First-principles data

Crystal  Symmetry  System  Method  Remark  Result
polar orthorhombic HfO2 (space group Pca2_1) with 12.5% of the cations replaced by In and 12.5% by Ta  -  at zero stress, single quasirandom Hf24In4Ta4O64 supercell without domain walls, tensor axes: 1 long axis, 3 along P (P = 0 in fluorite)  DFT-LDA  not checked against measurements  elastic tensor component C44 92 GPa; elastic tensor component C55 92 GPa; elastic tensor component C66 132 GPa
gas-phase dissociative ionization e⁻ + SnH3Me → SnH2Me⁺ + H + 2 e⁻  -  -  ωB97M-V//ωB97X-D3(BJ)  not checked against measurements  reaction threshold energy from thermochemistry at 0 K 10.30 eV
low-cristobalite SiO2 (101) facet terminated by single silanols at 4.9/nm²  -  C atom (in C10H18HfNO; bonded to H, 2 C and Hf; one of 5 alike) of the adsorbed product of the step O-Hf(C5H5)(NMe2)2* + iPrOH → O-Hf(C5H5)(NMe2)(OiPr)* + HNMe2 (earlier: HfCp(NMe2)3 binds at O-H and loses NMe2 as HNMe2), surface concentration Γ = 0.61 nm⁻²  r²SCAN ΔSCF on r²SCAN+rVV10 geometries  not checked against measurements; the product may have lower forms  shift in carbon 1s binding energy from that of carbon bonded to H, 2 C and Hf in gaseous cyclopentadienyltris(dimethylamido)hafnium 0.31 eV; initial-state part of the C 1s shift (relative to C bonded to H, 2 C and Hf in gaseous HfCp(NMe2)3) 0.80 eV; final-state (screening) part of the C 1s shift (relative to C bonded to H, 2 C and Hf in gaseous HfCp(NMe2)3) -0.49 eV
C  Fd-3m  O on C's site, with the pure elements as reservoirs  rev-vdW-DF2 with HSE06 band edges  a lower state may be missing; not checked against measurements  defect formation enthalpy with the Fermi energy at midgap 5.22 eV; equilibrium charge state for a mid-gap Fermi level 0.00 e
180° domain wall parallel to (10-10) in Al0.667Mg0.167Hf0.167N (wurtzite, P6_3mc)  -  IDB* (zigzag) domain wall, one random supercell of 216 sites, no configurational averaging  r²SCAN on r²SCAN+rVV10 geometries  not checked against measurements  EDW 172 mJ/m²; average barrier to domain-wall displacement by one step with the wall constrained to stay planar 314 mJ/m²
Ni3Sb  Pmmn  with the a axis shorter than b  r²SCAN + Boltzmann transport  this method missed its lab check  ρph along the a axis at 295 K 8.84 μΩ·cm; phonon-limited electrical resistivity along b at 295 K 15.0 μΩ·cm; phonon-limited electrical resistivity along c at 295 K 11.6 μΩ·cm; orientationally averaged phonon-limited resistivity at 295 K 11.3 μΩ·cm
amorphous InGaZnO4 of low density (5.24 g/cm³)  -  O atom (bonded to 3 In and 1 Ga; 3.14 Å from the defect) at an O vacancy (charge 0; the missing O was bonded to 2 Ga and 1 Zn; nearest metals Ga at 1.4 Å, Ga at 1.6 Å, Zn at 2.2 Å, Ga at 3.3 Å and In at 3.3 Å)  r2SCAN meta-GGA  not checked against measurements; a learned potential made the glass; with the core hole its sign may differ  O 1s XPS binding energy shift (initial-state approximation) referenced to the mean of all O sites in the defect-free film -0.12 eV; O 1s binding energy shift in the initial-state approximation, relative to the same atom without the defect -0.12 eV
a-Si3N4 surface model with NH2 and NH terminations (areal densities of 4.3 and 4.3 nm⁻², respectively)  -  band of the antisymmetric N-H stretch of hydrogen-bonded NH2 bonded to Si (one mode per cell), in-plane cell area of 1.2 nm²  GGA-PBEsol  not checked against measurements; one small patch, and a learned potential made the glass  IR band intensity per simulation cell (electric field along the surface normal) 2.1 km/mol
adsorbed SiCl3 on Ir(111)  -  -  RPBE//rev-vdW-DF2  the same calculation in rev-vdW-DF2 missed its lab check  formation energy taking HCl(g), SiH4(g) and H2(g) as reference states -2.86 eV
wurtzite AlN with Mg on 25% of the cation sites and Ta on 12.5% of the cation sites  -  (0001) film at -1% biaxial strain, one quasi-random Al30Mg12Ta6N48 cell  r²SCAN+rVV10  -  effective coordination number of aluminum 3.9; average bond length lav of Al 1.889 angstrom; effective coordination number of tantalum 3.9; average bond length lav of Ta 1.942 angstrom; effective coordination number of magnesium 3.9; average bond length lav of Mg 2.033 angstrom
aqueous oxidation of the Si-Si bond of SiH2(SiH3)-SiH3 (a cluster model of silicon) by H2O2 with H3O⁺  -  3 additional explicit water molecules, 1 M preassociated etchant, single-step oxidation  PBE0-D3(BJ)/SMD//B3LYP-D4  this method missed its lab check  Gibbs free energy of association of the separated reactants into the reactant complex at 25 °C 21.5 kJ mol⁻¹; Gibbs energy of the transition state relative to the separated reactants (2 Si-O bonds form, Si-Si breaks, O-O breaks and 2 H transfers, 25 °C) 118.0 kJ/mol; ΔG of the product complex vs. separated reactants (25 °C) -450.3 kJ mol⁻¹
Mo(110), with half a layer of O in threefold hollows (2×1)  -  O atom (bonded to C, and to 2 Mo of the surface) of intact adsorbed benzaldehyde, coverage 0.89 per nm²  r²SCAN ΔSCF on r²SCAN+rVV10 geometries  not checked against measurements  core-level O 1s binding-energy shift (relative to O bonded to C in gaseous benzaldehyde, after adding the adsorbate-free surface's work function) -1.47 eV; initial-state part of the O 1s shift (relative to O bonded to C in gaseous benzaldehyde, after adding the adsorbate-free surface's work function) 1.77 eV; final-state (screening) part of the O 1s shift (relative to O bonded to C in gaseous benzaldehyde, after adding the adsorbate-free surface's work function) -3.24 eV
amorphous Ga-Zn oxide (Ga:Zn = 1:1)  -  O atom (neighbours Ga at 1.91 Å (which has 4 O), Zn at 1.96 Å (3 O), Zn at 2.07 Å (4 O), Zn at 2.14 Å (4 O); 3.06 Å from the defect) at an O vacancy holding one H (charge -1; as H on metal; the missing O was bonded to 1 Ga and 3 Zn; nearest metals Ga at 1.5 Å, Zn at 1.7 Å, Zn at 1.8 Å, Zn at 2.0 Å and Ga at 3.3 Å)  LAK on r²SCAN geometries  such values missed their lab check; a learned potential made the glass; metals trap two of the electrons, and in HSE06 such forms are almost never as stable as charge +1  C_Q(¹⁷O) 1.63 MHz; electric-field-gradient (EFG) asymmetry η 0.35
free pair of neutral rhodium and thallium atoms  -  unrestricted formalism, lowest electronic state obtained  scalar-relativistic r²SCAN  -  total spin squared ⟨S²⟩ at an interatomic distance of 1.5 Å 0.00; total spin squared ⟨S²⟩ at an interatomic distance of 1.6 Å 0.00; total spin squared ⟨S²⟩ at an interatomic distance of 1.8 Å 0.00; total spin squared ⟨S²⟩ at an interatomic distance of 2 Å 0.30; total spin squared ⟨S²⟩ at an interatomic distance of 2.2 Å 2.01; total spin squared ⟨S²⟩ at an interatomic distance of 2.4 Å 2.01
a-InZnO (In:Zn = 1:1)  -  O atom (bonded to 4 In; 3.81 Å from the defect) at interstitial H (charge +1; as a hydroxyl; nearest metals In at 2.6 Å, Zn at 2.6 Å, In at 2.7 Å, In at 2.9 Å and In at 3.0 Å)  LAK on r²SCAN geometries  such values missed their lab check; a learned potential made the glass; includes a lasting rearrangement of the glass  C_Q(¹⁷O) 2.35 MHz
bare W(110)  -  reaction [C5H14NSi]* + Hf(MeCp)2Me(OMe) → Me* + [C5H14NSi]Hf(MeCp)2(OMe)* (Hf(MeCp)2Me(OMe) = methoxo(methyl)bis(methylcyclopentadienyl)hafnium) at a full inhibitor layer of (dimethylamino)trimethylsilane (bound by SiMe3(NMe2) → SiC5H14N* + ½ H2; 2.0 per nm²), 1.48 nm² cell, gas at 10 Pa  transition-state theory on optB88-vdW//r²SCAN+rVV10  not checked against measurements; from a constrained structure, not a true saddle; other bonds change too; with estimated vibrations  log10 of the net rate per site in s⁻¹ at 150 °C, ignoring competing reactions -21.8; log10 of the net rate per site in s⁻¹ at 250 °C, ignoring competing reactions -18.7; log10 of the net rate per site in s⁻¹ at 350 °C, ignoring competing reactions -16.5
adsorbed C atom on CoSi2(110) with mixed Co–Si termination  -  C coverage 1.2 atoms/nm², lowest-energy site  rev-vdW-DF2  -  Δr_max (host atoms) 0.35 angstrom; energy penalty for host lattice deformation 0.43 eV
free-standing (100) slab of polar orthorhombic (Pca21) Hf0.5Zr0.5O2 with 6 cation layers  -  polar axis c, Hf and Zr in alternate planes, 1×2 cell, bare, doped with 1 Sr for Hf and 1 O vacancy per 51 Å² cell, dopants in the middle layers  PBEsol on r²SCAN+rVV10 geometries  not checked against measurements; its sign can depend on which middle layer the dopants took  doping-induced change in the vacuum-level step (face with the higher undoped vacuum level minus face with the lower) -0.56 eV
a-InZnO (In:Zn = 2:1)  -  O atom (bonded to 1 In and 3 Zn at 1.93 to 2.07 Å), quenched structure 2, no defects  r²SCAN with semicore states  such values missed their lab check; a learned potential made the glass  C_Q(¹⁷O) 2.61 MHz
freestanding ZrO2 membrane with (100) faces and 8 cation layers, derived from the tetragonal P42/nmc polymorph  -  indexed with a = 3.6 Å, b = 3.6 Å, c = 5.2 Å, 2 × (O → 2 F) per 37 Å² surface cell on each side  PBEsol on r²SCAN+rVV10 geometries  not checked against measurements; rough, as the bare film leaves this phase  substitution energy per O replaced with 2 F, relative to the clean slab, with HF as reactant and H2O as by-product (negative if exothermic) -1.871 eV
gas-phase ion-pair formation e⁻ + AlCl(NHtBu) → AlCl⁻ + NHtBu⁺ (rearranged) + e⁻  -  -  B2GP-PLYP-D3(BJ)//ωB97X-D3(BJ)  not checked against measurements  reaction threshold energy from thermochemistry at 0 K 7.11 eV
diamond cubic Si  -  (Va_Si + S_Si) complex, total spin moment of 0 μB in the 0 charge state and 1 μB in the -1 charge state  r²SCAN + one-dimensional multiphonon theory with HSE06 coupling  the spin is unsure; the carrier changes its orbital on the way; one charge would lose its carrier to a band; such values missed their lab check badly, and real capture can be far faster  direct MPE electron capture cross section at 300 K (initial charge 0) 3.1e-15 cm²
a-InGaZnO (In:Ga:Zn = 1:3:6)  -  O atom (bonded to 1 In, 1 Ga and 2 Zn; 1.85 Å from the defect) at interstitial H (charge -1; as a hydroxyl; nearest metals Zn at 2.4 Å, Zn at 2.4 Å, Zn at 2.6 Å, Zn at 2.7 Å and In at 2.7 Å)  LAK on r²SCAN geometries  such values missed their lab check; a learned potential made the glass; it may ionize in a larger cell; metals trap two of the electrons, and in HSE06 such forms are almost never as stable as charge +1  C_Q(¹⁷O) -2.52 MHz
bare TiN(100) slab  -  reaction [C6H5N]H* + MoCp2H2 → [C6H5N]MoH(C5H5)2* + H2 (MoCp2H2 = bis(cyclopentadienyl)dihydridomolybdenum) at a full inhibitor layer of aniline (bound by aniline → C6H6N* + ½ H2; 4.5 per nm²), less one molecule per cell,, A = 1.78 nm² per cell  r²SCAN+rVV10  a spectator ligand has slipped on or left its metal; an unconfirmed saddle  reacting H-H distance at the TS 0.93 angstrom; Mo–N distance between the reacting atoms in the transition state 2.26 angstrom; N–H distance between the reacting atoms in the transition state 1.48 angstrom; Mo–H distance between the reacting atoms in the transition state 1.83 angstrom